DFT results

r2SCAN molecular dynamics gives the recoil ejection of H from the surface of H-capped Si(111) (one H per top Si) after extra H uptake of 10.4 per nm² (kick along the outward normal to the H atom, which has 1 H-Si bond to the surface and is outermost, 1.15 nm² cell at 0 K, one trajectory after a recoil of 3.809 eV) a maximum restoring force on the H atom of 3.06 eV/Å, a height gained by the hydrogen atom at the force maximum of 0.53 Å, a polar emission angle as the H comes clear of the surface of 7 deg, a kinetic energy of the outgoing hydrogen atom transverse to the surface normal as it comes free of 0.00 eV, a slab KE as H clears the surface of 0.06 eV and a maximum slab-atom displacement d$_{max}$ as the H clears the surface of 0.22 Å.
r2SCAN molecular dynamics gives the recoil ejection of H from the surface of initially bare Mo(110), then modified (added H: 7.2 per nm²) (kick along the outward normal to the H atom, which has 3 H-Mo bonds to the surface and is outermost, 0.84 nm² cell at 0 K, one trajectory after a recoil of 3.318 eV) a maximum restoring force on the H atom of 2.02 eV/Å, a height gained by the hydrogen atom at the force maximum of 0.98 Å, a polar emission angle as the H comes clear of the surface of 18 deg, a kinetic energy of the outgoing hydrogen atom transverse to the surface normal as it comes free of 0.02 eV, a slab KE as H clears the surface of 0.01 eV and a maximum slab-atom displacement d$_{max}$ as the H clears the surface of 0.04 Å.